At the optB88-vdW//rev-vdW-DF2 level, the reaction HCHO* → HCO* + H* on Si-terminated C54-TiSi2(111) (remark: not checked against measurements) shows a ΔE_r (each adsorbed species calculated separately) of 0.24 eV.